Computed values

1. uncovered Ru(0001) compared with a SiOCH surrogate, methylated amorphous SiO2 carrying 2.8 Si-bound CH3 and 1.4 OH per nm², initial uptake of (benzene)(1,3-cyclohexadiene)ruthenium after the inhibitor acetylacetone (enol) (100 Pa; a full layer wherever it stays), precursor pressure of 10 Pa: transition-state theory on r²SCAN+rVV10 (no better than guessing on published processes) (remark: this method missed its lab check on sticking probabilities; first steps on ideal surfaces, not a film's selectivity; one patch of a glass that a learned potential made; the limits are for a further step that takes 1 s or no time; the slab may have a lower form; this approach missed its lab check on selectivity; uptake on Ru(0001) may be too high; uptake on SiOCH may be too low) lower estimate of log10 of the relative uptake rate, Ru(0001) vs. SiOCH, at T = 150 °C 2.1, lower estimate of log10 of the relative uptake rate, Ru(0001) vs. SiOCH, at T = 250 °C 1.9, lower estimate of log10 of the relative uptake rate, Ru(0001) vs. SiOCH, at T = 350 °C 1.8, upper limit of log10 of the uptake rate on Ru(0001) over that on SiOCH at 150 °C 4.6, upper limit of log10 of the uptake rate on Ru(0001) over that on SiOCH at 250 °C 6.4, upper limit of log10 of the uptake rate on Ru(0001) over that on SiOCH at 350 °C 7.8